First-principles data

Crystal & Space group & System & Theory & Result \\
\hline
NdNiGe2 & Cmcm & - & DFT (r2SCAN) & shear modulus 55 GPa; Young's modulus 140 GPa \\
(201) Er4SiTe3 surface & Cmmm & - & DFT (r2SCAN) & adsorption energy of whole NH3 in r2SCAN -1.10 eV \\
Ti2Ta3Mo4 & P-3m1 & - & DFT (r2SCAN) & bulk modulus 201 GPa \\
CaMg4Au2 & P42/mnm & interstitial He & DFT (r2SCAN) & binding energy of one added He atom -1.20 eV; volume that one added He atom takes up 6.7 Å³; change of the cell's net moment with one He atom added 0.00 μB \\
olivine-type Mg2SiSe4 & - & - & r2SCAN+rVV10 & shear modulus 27 GPa; Young's modulus 70 GPa \\
GaTiSbO6 & P4_2nm & - & DFT (r2SCAN) & magnetic moment 0.00 μB/atom \\
t-Te & - & Pd in an interstitial position (Pd_i) & the study of a defect (r2SCAN+rVV10, against HSE06's band edges) & defect's formation energy in mid-gap, under the growth that favours it 1.35 eV; interstitial's formation energy in mid-gap, from its element 0.31 eV \\
LaCu2Ga2 & I4/mmm & - & r2SCAN+rVV10 & shear modulus 34 GPa; Young's modulus 92 GPa \\
(01-15) Hf2ZrN2 surface & R-3m & - & DFT (r2SCAN) & adsorption energy of whole H2 in r2SCAN -0.18 eV \\
SbAsSe3 & P2_1/c & - & QSGW with the vertex & band gap by QSGW with the vertex 1.98 eV; least direct gap by QSGW with the vertex 2.16 eV \\
Pr2Cu2Sn3 & Cmcm & - & r2SCAN+rVV10 & shear modulus 51 GPa; Young's modulus 127 GPa \\
BaTi6O13 & P-1 & Te on Ti's site & the study of a defect in HSE06 (with r2SCAN's lattice and size correction) & defect's donor level by HSE06, below the conduction-band bottom 1.30 eV; defect's deepest level by HSE06, from the nearer band edge 1.30 eV \\